| formula | space group | functional | result |
|---|---|---|---|
| NpK2Br4Cl2 | C2/m | r2SCAN+U | theoretical least direct gap 2.16 eV; theoretical band gap with spin-orbit coupling 2.05 eV |
| C10H4F2O2S | Pnma | r2SCAN+rVV10 | quadrupole coupling size (S) 29.0 MHz; highest NQR line (S) 15.6 MHz; field gradient Vzz (F) 28.1 ×10²¹ V/m²; field gradient's asymmetry (F) 0.14 |
| Al4Ga3AgLa2 | P-4m2 | r2SCAN | formation energy -0.52 eV/atom |
| Ni7TaP2 | I4/mmm | r2SCAN | interband ε2 (3 eV) 17; interband ε2 (5 eV) 7.0 |
| ScBi2Ba3O9 | P-3m1 | r2SCAN | states at the Fermi level per eV per atom of its element (Ba 5d) 0.001; states at the Fermi level per eV per atom of its element (Bi 6s) 0.28; states at the Fermi level per eV per atom of its element (Bi 6p) 0.037; states at the Fermi level per eV per atom of its element (Sc 3d) 0.14; states at the Fermi level per eV per atom of its element (O 2p) 0.13 |
| La8GeP3Te4 | R-3m | r2SCAN+rVV10 | volume 31.0 Å³/atom |
| CeBr2F | R3m | HSE06 | theoretical band gap 4.26 eV |
| NpPb2Tl2O6 | C2/m | r2SCAN+U | magnetic moment 0.09 μB/atom |
| Ta2OTe4Br10 | P-1 | r2SCAN+rVV10 | quadrupole coupling size (O) 0.892 MHz; highest NQR line (O) 0.254 MHz |
| GaCe | Cmcm | r2SCAN | interband ε2 (3 eV) 9.0; interband ε2 (5 eV) 9.7 |
| C8H9F8N4NiP | C2/c | r2SCAN+rVV10 | magnetic moment 0.00 μB/atom |
| Au2La | I41/amd | r2SCAN | plasma frequency 3.73 eV; rms Fermi velocity 5.37 ×10⁵ m/s; resistivity times mean free path 20.2 ×10⁻¹⁶ Ω m²; lowest plasma frequency 3.30 eV; highest plasma frequency 3.93 eV; resistivity times mean free path along best axis 19.0 ×10⁻¹⁶ Ω m² |
| Sn8In3Ba3 | Immm | r2SCAN | states at Fermi level with spin-orbit coupling 0.38 per eV per atom |
| Ga4AuNi5 | P4/mmm | r2SCAN | width of hyperbolic range 0.00 eV; mean interband ε2 from 800 to 2500 nm 21 |
| NiTeO4 | P2/m | r2SCAN+U+rVV10 | volume 11.9 Å³/atom |
| TaZr2TlO8 | Cmmm | r2SCAN | formation energy -2.89 eV/atom |